First-principles data

According to DFT (r2SCAN), the 119Sn Mössbauer spectrum of Ba2Zn4InSn3 in P-4m2 has a mean IS (vs. CaSnO3 or SnO2) of 1.95 mm/s.
At the DFT (r2SCAN) level, the 119Sn Mössbauer spectrum of MnSn2F11 in C2 shows a mean IS (vs. CaSnO3 or SnO2) of -0.33 mm/s.
At the DFT (r2SCAN) level, the 119Sn Mössbauer spectrum of Sr3Ca4Sn4 in Immm shows a mean IS (vs. CaSnO3 or SnO2) of 1.86 mm/s.
At the DFT (r2SCAN) level, the 119Sn Mössbauer spectrum of TmV6Sn6 in P6/mmm shows a mean IS (vs. CaSnO3 or SnO2) of 1.78 mm/s.
According to DFT (r2SCAN), the 119Sn Mössbauer spectrum of Ta4Nb2Sn3C3 in C2/c has a mean IS (vs. CaSnO3 or SnO2) of 1.91 mm/s.
According to DFT (r2SCAN), the 119Sn Mössbauer spectrum of Sc7Sn3N2 in Cmmm has a mean IS (vs. CaSnO3 or SnO2) of 1.70 mm/s.
According to r2SCAN+rVV10, the 119Sn Mössbauer spectrum of Sn4SbSe3 in I4/mmm has a mean IS (vs. CaSnO3 or SnO2) of 3.33 mm/s.
According to DFT (r2SCAN), the 119Sn Mössbauer spectrum of SrNi5Sn3 in Cmcm has a mean IS (vs. CaSnO3 or SnO2) of 1.69 mm/s.
At the DFT (r2SCAN) level, the 119Sn Mössbauer spectrum of LaFe6Sn6 in P6/mmm shows a mean IS (vs. CaSnO3 or SnO2) of 1.88 mm/s.
At the DFT (r2SCAN) level, the 119Sn Mössbauer spectrum of Sr2Mg3AlSn4 in P-4m2 shows a mean IS (vs. CaSnO3 or SnO2) of 2.02 mm/s.
According to DFT (r2SCAN), the 119Sn Mössbauer spectrum of Sr2RhIrSn4 in Amm2 has a mean IS (vs. CaSnO3 or SnO2) of 1.89 mm/s.
At the DFT (r2SCAN) level, the 119Sn Mössbauer spectrum of La5Ga2Sn5 in C2/m shows a mean IS (vs. CaSnO3 or SnO2) of 1.99 mm/s.